| formula | symmetry | system | functional | remark | result |
|---|---|---|---|---|---|
| tetragonal (P42/nmc) HfO2 with Tb on 6.25% of the cation sites and compensating vacancies on 1.56% of the O sites | - | stress-free, one quasi-random Hf30Tb2O63 cell | HSE06 on r²SCAN+rVV10 geometries | not checked against measurements; 4f levels left out | ΔE<sub>HOMO</sub> relative to the polar Pca2_1 phase, aligned at the anions -0.11 eV; conduction band edge relative to that of the polar Pca21 phase, with levels aligned at the anions 1.1 eV |
| bixbyite In2O3 | Ia-3 | C on O's site next to Sn on In's site, charge 0, spin 1/2, on the In site with 6 O at a mean 2.18 Å, about C1 symmetry, nucleus: O with 4 In at 2.16 to 2.21 Å, 2.91 Å from the atom with the most spin | r²SCAN on HSE06 geometries | - | ¹⁷O quadrupolar coupling constant C<sub>Q</sub> 1.00 MHz; local spin population from Voronoi analysis 0.048 electrons |
| Al-site-doped AlSb (F-43m) with 5.4×10²⁰ Ge atoms per cm³ (3.12% of that sublattice) | - | regular array of uncharged dopant atoms, r2SCAN+rVV10-optimized cell of the undoped host, spin-orbit effects omitted | HSE06 on r²SCAN geometries | not checked against measurements | zone-folding-corrected conduction-band group velocity relative to the undoped band's, at the Fermi level that one electron per dopant would give 0.98; retained spectral weight (unfolded conduction band, at the level for 1 electron/dopant) 79 %; Ge-derived fraction of the conduction band (CB) at the nominal Fermi level for one electron per impurity 3.5 %; CB weight on replaced host atom (undoped, at E<sub>F</sub> for n = N<sub>dopant</sub>) 1.4 % |
| ferroelectric LiNbO<sub>3</sub> | R3c, rhombohedral | Cd on the Li site | DD-RSH-CAM | this method missed its lab check | charge-state transition level (+/0) referenced to the VBM 5.34 eV; charge-state transition level (+/0) under the CBM 0.85 eV |
| one H atom on free-standing pristine monolayer 1H-MoS2 | - | - | transition-state theory on RPBE-D3(0) on r²SCAN+rVV10 geometries | not checked against measurements; the atom probably desorbs more easily than it passes; rough, by a factor of ten or more; no tunnelling | decadic logarithm of the rate coefficient in s⁻¹ for surmounting the through-sheet barrier from the landing site at 25 °C -2.2; decadic logarithm of the rate coefficient in s⁻¹ for surmounting the through-sheet barrier from the landing site at 400 °C 6.3 |
| WC | P-6m2, hexagonal | vacancy-mediated Zn diffusion, substituting for W, as a complex with a vacant W site | r2SCAN | - | QTAIM (Bader) net atomic charge of Zn at the saddle point 0.86 e; μ(Zn) at the transition state 0 Bohr magnetons; transition-state relaxation volume 0.9 Å3; closest Zn-C contact in the saddle-point configuration 2.27 Å; closest Zn-W contact in the saddle-point configuration 2.81 Å |
| alpha-As2Te3 | C2/m | Rh on As's site, on the 4i site with 6 Te neighbours at a mean 2.87 Å | r²SCAN+rVV10 | - | Bader charge of the Rh atom in charge state 0 -0.10 e |
| Si | Fd-3m, cubic | substitutional Sb on the Si site at the core of a vacancy-type Frank partial, Burgers vector 1/3⟨111⟩, line along ⟨110⟩, fault plane (111), core structure: 5/7 ring, with every atom fourfold, one defect per 15.4 Å of line | dielectric-dependent r²SCAN hybrid on r²SCAN geometries | the same calculation in r2SCAN missed its lab check | E<sub>b</sub> to the dislocation (q = +1, E<sub>b</sub> > 0 attractive) 0.48 eV |
| gaseous AsMe2(NiPr2) | - | name: (diisopropylamino)dimethylarsine | ωB97M-V//ωB97X-D3(BJ) | not checked against measurements | IE_v 7.49 eV |
| bilayer of α-In2Se3-type In2Te3 (fourfold side down) in AbBcA CbBaC stacking | - | stacking order: bottom → top, anions: uppercase | rev-vdW-DF2 | not checked against measurements; rough, as the gap is nearly or fully closed; a layer's own planes slip at some shifts, so it may keep its form only by symmetry | VB edge position relative to E<sub>vac</sub> on the upper side -5.636 eV; conduction band edge with respect to the vacuum level above the slab -5.619 eV |
| Co(acac)2 adsorbed on Si-terminated CoSi2(111) precovered with 2.7 acac per nm² | - | 1.49 nm² cell, acac: acetylacetonate | r²SCAN+rVV10//rev-vdW-DF2 | the same calculation in rev-vdW-DF2 missed its lab check on clean surfaces; an adsorbed state may be short-lived; the search may have missed a lower arrangement of the layer; may be bound too weakly, as this method favours another spin | chemisorption or physisorption energy (negative if bound) -0.68 eV |
| Cl on O's site in amorphous InGaZnO4 (cooled at 270 K/ps) | - | mean over sites | r2SCAN | a learned potential made the glass; not checked against measurements; some of its traps are shallow in r2SCAN, and may ionise in a larger cell | charge-state transition level (+/-) under the CBM -0.75 eV |
| amorphous ZrO2 on amorphous Al2O3 | - | Al atom (bonded to 5 O at 1.83 to 2.03 Å; 1.8 Å from the defect's centre; 1.7 Å into the amorphous Al2O3 from the interface) at an O vacancy (charge +2; 0.1 Å into the amorphous Al2O3 from the interface) in a stack | HSE06 | one small model of the interface; includes a wider rearrangement of the stack; atoms move off their sites; the defect has rebonded away from its first site | IAO partial charge on Al in the ground state 1.27 e |
| HfZrO<sub>4</sub> | Pc, monoclinic | Al on the Zr site paired with H at an interstitial site, polar orthorhombic phase, Hf and Zr in alternate (001) planes, charge -1, spin 1/2, about C1 symmetry, nucleus: Zr with 7 O at 2.06 to 2.28 Å, 3.47 Å from the atom with the most spin | HSE06 | this charge is never the stable one | local spin population from Voronoi analysis 0.053 electrons; s-projected spin magnetization within the atom's PAW sphere 0.003 electrons; d-projected spin magnetization within the atom's PAW sphere 0.036 electrons |
| GeSe with an amorphous structure | - | reaction Ge-Se + NH3 → Ge-NH2 + H-Se of one molecule with one Ge-Se bond, scissile bond of 2.51 Å chosen to give a low-energy product, attacked Ge center 3-fold coordinated by Se, departing Se 2-fold by Ge with a bond angle of 101° | PBE0-D3(BJ) on r²SCAN+rVV10 geometries | not checked against measurements; a learned potential made the glass | pre-reactive complex energy relative to the separated reactants (free molecule and empty glass) 0.21 eV |
| an intermediate of the gas-phase ligand exchange IrF6 + Ga(CH3)3 → Ir(CH3)F5 + Ga(CH3)2F | - | quartet, whose only reacting bonds are the old Ir-F and the new Ga-F | PW6B95-D3(BJ)//ωB97X-D3(BJ) | not checked against measurements; strong spin-orbit coupling is left out | enthalpy relative to the separated reactants at 298 K -179.0 kJ/mol |